DFT results

When a substitutional Na impurity at the C site (Na_C) in 3C-carborundum [F-43m, cubic] (charge state +2, 1 unpaired electron, off-center Na, free-carrier scattering neglected, defect concentration 1×10²⁰ cm⁻³) is calculated with PBEsol (partly with r2SCAN force constants) + T-matrix and Boltzmann transport (remark: the same calculation in r2SCAN missed its lab check on dopants that give free carriers; leaves out scattering by the defect's spin or reorientation; from a small supercell, whose images affect the defect strongly; rough, as an atom is too loosely held to be harmonic), the lattice thermal conductivity κL at 300 K in the mass-only approximation for defect scattering is 441 W/m·K.
We ran DFT-PBEsol on the band of the rock of CH3 bonded to Si (mixed with the antisymmetric Si-C stretch of CH3 bonded to Si; the 3rd highest in wavenumber of 3 such; 2 modes per cell) at the reacting site after the step O-H* + SiMe3(NMe2) → O-SiMe3* + HNMe2 on α-cristobalite SiO₂(101) with a trimethylsiloxy grafting density of 2.4 nm⁻² and 2.4 OH groups per nm² (1.6 nm² surface cell) (remark: such values missed their lab check in r2SCAN+rVV10; one of several forms of this termination; the product may have lower forms; less sure, as it couples to atoms that were held) and found that its intensity-weighted harmonic frequency ΣI_iω_i/ΣI_i is 654 cm-1.